1. Al$_{4}$Pt in I4/mmm, #139: PET-OMAD-S (machine-learned potential) (remark: without LO-TO splitting) highest Γ-point phonon frequency 310 1/cm
2. tetragonal strontium disilicide: PET-OMAD-S (machine-learned potential) (remark: without LO-TO splitting) highest Γ-point phonon frequency 437 1/cm
3. L21 InPd$_{2}$Y: PET-OMAD-S (machine-learned potential) (remark: without LO-TO splitting) highest Γ-point phonon frequency 173 1/cm
4. AlBAs2 in P-4m2: GGA-PBEsol (remark: without LO-TO splitting) highest Γ-point phonon frequency 604 1/cm
5. CuIr in P4/mmm, #123: r²SCAN (remark: without LO-TO splitting) highest Γ-point phonon frequency 249 1/cm
6. Hg$_{2}$Na in Fd$\bar{3}$m, #227, lattice parameters set to NaAg$_{2}$ values: GGA-PBEsol (remark: without LO-TO splitting) highest Γ-point phonon frequency 230 1/cm
7. ordered Al$_{0.5}$In$_{0.5}$N in R$\bar{3}$m, #166: GGA-PBEsol (remark: without LO-TO splitting) highest Γ-point phonon frequency 607 1/cm
8. B2 CuPd, [110] axis strained uniaxially by +2%: r²SCAN (remark: without LO-TO splitting) highest Γ-point phonon frequency 220 1/cm